Calculations on Ga4AlIn5P4Sb6 (Cm) with PBEsol yield a formation enthalpy of -0.14 eV per atom.
With optB88-vdW, we obtain for a neutral Ge-on-Pt antisite (site 2 of 2) in Ba2Pt6SnGe (C2/m) (30-atom cell) a mean density of states in a window of roughly ±0.4 eV centred on EF of 0.404 states/eV per atom.
With MS1, we obtain for CrPd4 (I4/m) (remark: not the ground state) a magnetic moment of 0.67 μB/atom.
With r2SCAN, we obtain for a tetragonal In5Ni2Zr(100) slab (I4/mmm) (film 10.8 angstroms in thickness) an average nearest-neighbor distance of 2.707 Å, a vertical distance between the film's topmost and bottommost nuclei of 9.179 Å and a minimum nearest-neighbour distance of 2.478 Å.
Calculations on the point defect Cl_Br in orthorhombic Ba3BrInSe4 (Fmmm) (1 out of 4) with r2SCAN yield a ΔE_sub of -0.41 eV.
With r2SCAN, we obtain for an orthorhombic Au5Ta(010) slab (Amm2) (film 8.4 angstroms in thickness) (remark: doubtful: the cells may differ in a second way, such as a distortion that only some of them made, so their differences needn't come from the stated change) a work function of 4.99 eV.
With PET-OMAD-S (machine-learned potential), we obtain for monoclinic MoN2Ta (P2) a bulk modulus of 330 GPa.
Calculations on In substituting for Al (7-fold site) in Mg2La3Al7 (R-3m) (1 in 28) with r2SCAN yield a ΔE_sub of -0.04 eV.
With r2SCAN+D3(BJ)-ATM, we obtain for the point defect Ga_In^× in triclinic As4B2GaIn (P1) (32-atom simulation cell, with respect to the elemental phases) a ΔEf of -0.59 eV.
With r2SCAN, we obtain for Ni substituting for Ir in NbIr (P4/mmm) (1 in 16) a mean density of states in a window of roughly ±0.4 eV centred on EF of 0.795 states/eV per atom.
With HSE06, we obtain for a sheet of W2SeTe3 (Cm) (3 layers) (remark: doubtful) an electron affinity χ of 3.37 eV.
With TM, we obtain for Se substituting for Sb (site 1 of 4) in Al6NAsSb4 (C2) (1 in 16) (remark: doubtful: it includes the strain energy of another functional's geometry) a ΔE_sub of -1.39 eV.